Computed values

TaMoN (R3m) was studied in rev-vdW-DF2, where its mean density of states in a window of roughly ±0.2 eV centred on E_F equals 0.607 states/eV per atom and its mean magnitude of the group velocity on the Fermi surface equals 3.704 10⁵ m/s.
Pd4BiAs3 (Imm2) was studied in BEEF-vdW, where its mean density of states in a window of roughly ±0.2 eV centred on E_F equals 0.437 states/eV per atom.
Within DFT-HSE06, the (001) tetragonal Ta2Al surface (#141) (12.9 Å thick) is found to have a mean density of states in a window of roughly ±0.2 eV centred on E_F of 0.439 states/eV per atom.
Within DFT-PBEsol, tetragonal V5Mo4Rh (#123) is found to have a mean density of states in a window of roughly ±0.2 eV centred on E_F of 0.780 states/eV per atom.